First-principles data

DFT (PBEsol) gives an isolated sheet of SnCdSe2 (remark: doubtful) an electron affinity of 4.0 eV.
PW91 gives an isolated sheet of BiSbSTe2 an electron affinity of 4.4 eV.
DFT (LDA) gives an isolated sheet of CrMoO6 (remark: doubtful) an electron affinity of 7.2 eV.
DFT (LDA) predicts that an isolated sheet of molybdenum diselenide (MoSe2) has an electron affinity of 3.9 eV.
HSE06@PBE gives an isolated sheet of Mo2SSe3 (+3.2% uniaxial strain along a shortest lattice vector) (remark: doubtful) an electron affinity of 3.4 eV.
PW91 gives a sheet of CdCaCl4 an electron affinity of 4.1 eV.
r²SCAN+D3(BJ) gives an isolated sheet of gallium(II) sulfide (GaS) an electron affinity of 3.7 eV.
revTPSS gives an isolated sheet of InSbS3 (on the lattice of BiSbS3) an electron affinity of 4.6 eV.
DFT (PBE) predicts that an isolated sheet of Bi2Te2O (remark: doubtful) has an electron affinity of 3.9 eV.
DFT (r2SCAN) gives an isolated sheet of GeSb2Se2Te2 (remark: doubtful) an electron affinity of 5.5 eV.
PBE+D3(BJ) gives an isolated sheet of gallium telluride (GaTe) an electron affinity of 3.8 eV.
WC predicts that an isolated sheet of Pb2SSe (-0.75% biaxial strain in its plane) (remark: doubtful) has an electron affinity of 3.1 eV.
WC predicts that an isolated sheet of GaAsP2 (+1.5% uniaxial strain along a shortest lattice vector, other dimensions held) (remark: doubtful) has an electron affinity of 5.4 eV.
LAK gives an isolated sheet of BiInSe2Te an electron affinity of 5.9 eV.
DFT (LDA) gives an isolated sheet of arsenic trisulfide (As2S3) (on the lattice of As2Se3) an electron affinity of 5.1 eV.
RPBE gives an isolated sheet of MnBi2Te4 an electron affinity of 3.9 eV.
DFT (r2SCAN) gives an isolated sheet of tungsten ditelluride (WTe2) an electron affinity of 3.7 eV.
HSE06@PBE predicts that a sheet of CdPb5O6 (+1% uniaxial strain in its plane, at right angles to a shortest lattice vector, other dimensions held) has an electron affinity of 2.1 eV.
PBE+rVV10L gives an isolated sheet of GeScSbTe4 (remark: doubtful) an electron affinity of 5.0 eV.
DFT (PBE) predicts that an isolated sheet of Sb2Se2Te (remark: doubtful) has an electron affinity of 4.8 eV.
PBE+D2 gives a sheet of InS (+1.6% uniaxial strain in its plane, at right angles to a shortest lattice vector, other dimensions held) an electron affinity of 4.7 eV.
DFT (PBEsol) predicts that a sheet of InGaTe2 (remark: doubtful) has an electron affinity of 4.0 eV.
HSE06@PBE gives an isolated sheet of ZrPtS2Se2 (+3% uniaxial strain in its plane, at right angles to a shortest lattice vector) (remark: doubtful) an electron affinity of 4.7 eV.
WC predicts that a sheet of SnGeS2Se2 has an electron affinity of 5.6 eV.